formula  symmetry  theory  remark  result
CsLiCdSe2  #119  an optimally tuned hybrid (PBE-based, with a spin-orbit correction)  -  min. direct gap minus Eg (optimally tuned hybrid DFT) 0.00 eV
AlAsCl6  #147  an optimally tuned hybrid (PBE-based, with a spin-orbit correction)  -  min. direct gap minus Eg (optimally tuned hybrid DFT) 0.08 eV
PbLaAlS4  P21  an optimally tuned hybrid (PBE-based, with a spin-orbit correction)  -  min. direct gap minus Eg (optimally tuned hybrid DFT) 0.08 eV
demicheleite-(I) (BiSI)  -  an optimally tuned hybrid (PBE-based, with a spin-orbit correction)  -  min. direct gap minus Eg (optimally tuned hybrid DFT) 0.02 eV
ErSc3O6  Ibca  an optimally tuned hybrid (PBE-based)  4f levels left out  min. direct gap minus Eg (optimally tuned hybrid DFT) 0.01 eV; tuned short-range exact-exchange mixing parameter 26.3 %; mean-square spread of the Wannier orbital chosen for optimal tuning 1.20 Å²
CsKSnF4  #62  an optimally tuned hybrid (PBE-based, with a spin-orbit correction)  -  min. direct gap minus Eg (optimally tuned hybrid DFT) 0.00 eV
ZrSCl6  #2  an optimally tuned hybrid (PBE-based, with a spin-orbit correction)  -  min. direct gap minus Eg (optimally tuned hybrid DFT) 0.14 eV
Ba2BiNbO6  #148  an optimally tuned hybrid (PBE-based, with a spin-orbit correction)  -  min. direct gap minus Eg (optimally tuned hybrid DFT) 0.03 eV
SrPbO3  R3c  an optimally tuned hybrid (PBE-based, with a spin-orbit correction)  -  min. direct gap minus Eg (optimally tuned hybrid DFT) 0.00 eV
LiScSe2  #166  an optimally tuned hybrid (PBE-based, with a spin-orbit correction)  -  min. direct gap minus Eg (optimally tuned hybrid DFT) 1.08 eV
LiCuNb2O6  #146  an optimally tuned hybrid (PBE-based, with a spin-orbit correction)  -  min. direct gap minus Eg (optimally tuned hybrid DFT) 0.01 eV
KAgI2  #36  an optimally tuned hybrid (PBE-based, with a spin-orbit correction)  -  min. direct gap minus Eg (optimally tuned hybrid DFT) 0.01 eV
NaIrS2  #166  an optimally tuned hybrid (PBE-based, with a spin-orbit correction)  -  min. direct gap minus Eg (optimally tuned hybrid DFT) 0.10 eV
LiCdAsS3  #9  an optimally tuned hybrid (PBE-based, with a spin-orbit correction)  -  min. direct gap minus Eg (optimally tuned hybrid DFT) 0.07 eV
KInO2  #194  an optimally tuned hybrid (PBE-based, with a spin-orbit correction)  -  min. direct gap minus Eg (optimally tuned hybrid DFT) 0.08 eV
CaCuTeF  P4/nmm  an optimally tuned hybrid (PBE-based, with a spin-orbit correction)  -  min. direct gap minus Eg (optimally tuned hybrid DFT) 0.11 eV
P2O3  #43  an optimally tuned hybrid (PBE-based)  -  min. direct gap minus Eg (optimally tuned hybrid DFT) 0.00 eV; tuned short-range exact-exchange mixing parameter 43.0 %; mean-square spread of the Wannier orbital chosen for optimal tuning 2.71 Å²
LiZn2BO4  #26  an optimally tuned hybrid (PBE-based, with a spin-orbit correction)  -  min. direct gap minus Eg (optimally tuned hybrid DFT) 0.11 eV
vacancy-ordered double perovskite Cs2ZrCl6  -  an optimally tuned hybrid (PBE-based, with a spin-orbit correction)  -  min. direct gap minus Eg (optimally tuned hybrid DFT) 0.00 eV
AgSb2Se3Cl  #11  an optimally tuned hybrid (PBE-based, with a spin-orbit correction)  -  min. direct gap minus Eg (optimally tuned hybrid DFT) 0.19 eV
wolframite-type ScTaO4  #13  an optimally tuned hybrid (PBE-based, with a spin-orbit correction)  -  min. direct gap minus Eg (optimally tuned hybrid DFT) 0.00 eV
PbICl  Pnma  an optimally tuned hybrid (PBE-based, with a spin-orbit correction)  -  min. direct gap minus Eg (optimally tuned hybrid DFT) 0.03 eV
ZnGa2GeN4  #111  an optimally tuned hybrid (PBE-based, with a spin-orbit correction)  -  min. direct gap minus Eg (optimally tuned hybrid DFT) 0.00 eV
In3ICl2  #12  an optimally tuned hybrid (PBE-based, with a spin-orbit correction)  -  min. direct gap minus Eg (optimally tuned hybrid DFT) 0.00 eV
Na2ZnTiSe4  #82  an optimally tuned hybrid (PBE-based, with a spin-orbit correction)  -  min. direct gap minus Eg (optimally tuned hybrid DFT) 0.34 eV
K2WSe4  Pnma  an optimally tuned hybrid (PBE-based, with a spin-orbit correction)  -  min. direct gap minus Eg (optimally tuned hybrid DFT) 0.00 eV
HgIBr  #59  an optimally tuned hybrid (PBE-based, with a spin-orbit correction)  -  min. direct gap minus Eg (optimally tuned hybrid DFT) 0.00 eV
Na2As2SeS3  P1  an optimally tuned hybrid (PBE-based, with a spin-orbit correction)  -  min. direct gap minus Eg (optimally tuned hybrid DFT) 0.02 eV
graphitic C3N4  #187  an optimally tuned hybrid (PBE-based)  -  min. direct gap minus Eg (optimally tuned hybrid DFT) 0.00 eV; tuned short-range exact-exchange mixing parameter 27.3 %; mean-square spread of the Wannier orbital chosen for optimal tuning 0.90 Å²
RbBrO3  R3m  an optimally tuned hybrid (PBE-based, with a spin-orbit correction)  -  min. direct gap minus Eg (optimally tuned hybrid DFT) 0.00 eV
trirutile-type Al2TeO6  -  an optimally tuned hybrid (PBE-based, with a spin-orbit correction)  -  min. direct gap minus Eg (optimally tuned hybrid DFT) 0.00 eV
K2Si2O5  #15  an optimally tuned hybrid (PBE-based)  -  min. direct gap minus Eg (optimally tuned hybrid DFT) 0.00 eV; tuned short-range exact-exchange mixing parameter 36.9 %; mean-square spread of the Wannier orbital chosen for optimal tuning 2.16 Å²